Simulation summary

Q: What does r2SCAN give for a Si₂Ge≡Ge• centre near the SiO2/relaxed Si0.25Ge0.75(001) interface (1.4 Å deep in Si0.25Ge0.75, measured from interface 1) (remark: one site in one model; shallow levels aren't counted)?
A: The charge state with minimum formation energy at the Si0.25Ge0.75 VBM is 0.00 e and the thermodynamically stable charge state at EF = E_CBM in Si0.25Ge0.75 is -1 e.